First-principles data

## α-aluminium oxide in R3̄c, (Hf_Al–V_Al) defect complex, charge +2, spin 2, about C1 symmetry, nucleus: O with 3 Al at 1.88 to 1.97 Å, with the most spin
HSE06 results
remark: the ground state is unsure
net p-electron spin within the atom's projector augmented-wave sphere: 0.666 electrons